- rhombohedral K1 Sc1 Se1 Te1 (space group R3m), neutral V(Te), 28 atoms/cell: rSCAN (remark: doubtful: the moment doesn't fit the electron count, so bands are partly filled on this k-mesh) net spin magnetic moment per cell 1.716 μ_B, maximum spin magnetic moment on a single atom 0.178 μ_B
- rhombohedral graphite (C) (space group R-3m), P substituting for C, 1 in 50: DFT (r2SCAN) (remark: doubtful) net spin magnetic moment per cell 0.481 μ_B, maximum spin magnetic moment on a single atom 0.042 μ_B
- KAlS2 (space group C2), neutral K interstitial, 32-atom cell: DFT (PBEsol) (remark: doubtful) net spin magnetic moment per cell 0.258 μ_B, maximum spin magnetic moment on a single atom 0.013 μ_B
- MnGaGe (space group P4/nmm), Ni substituting for Ga, 1 in 8: DFT-LDA (remark: doubtful) net spin magnetic moment per cell 15.6 μ_B
- alpha-quartz SiO2 (space group P3221), Sb(Si), 11.1% Sb doping: DFT (r2SCAN) net spin magnetic moment per cell 1 μ_B, maximum spin magnetic moment on a single atom 0.230 μ_B
- delafossite AgInO2, Ta(Ag), 1 out of 7: WC net spin magnetic moment per cell 2 μ_B, maximum spin magnetic moment on a single atom 1.352 μ_B
- monoclinic Ca2 La1 Nb1 O6 (space group Pc), Mo(Nb), 1 out of 4: DFT (PBEsol) net spin magnetic moment per cell 1 μ_B, maximum spin magnetic moment on a single atom 0.513 μ_B
- orthorhombic I4 Na3 Tl1 (space group Cmmm), Te(I) (next to 5 Na and 1 Tl), 6.25% Te doping: DFT (r2SCAN) net spin magnetic moment per cell 0.996 μ_B, maximum spin magnetic moment on a single atom 0.313 μ_B